{"compound": "FePt3B2 (iron platinum boride)", "space_group": "#42", "method": "PET-OMat-S (machine-learned potential)", "V/N [Å^3/atom]": 11.8}
{"compound": "Cd2PbSeSnTe3", "space_group": "#6", "method": "SevenNet-l3i5 (machine-learned potential)", "V/N [Å^3/atom]": 34.9}
{"compound": "SrMgAu2Ga2 intermetallic", "space_group": "#164", "method": "PBEsol", "V/N [Å^3/atom]": 20.9}
{"compound": "RaAlInTe4", "space_group": "I222", "method": "HSE06", "V/N [Å^3/atom]": 38.6}
{"compound": "HfTaInAl intermetallic", "space_group": "#99", "method": "MS2", "V/N [Å^3/atom]": 18.5}
{"compound": "Br2Cl4TiY", "space_group": "#1", "method": "rVV10", "V/N [Å^3/atom]": 28.4}
{"compound": "Mg2CdZnO4", "space_group": "P-4m2", "method": "LDA", "V/N [Å^3/atom]": 12.6}
{"compound": "BaMgAl3 intermetallic", "space_group": "#119", "method": "OFR2", "V/N [Å^3/atom]": 24.6}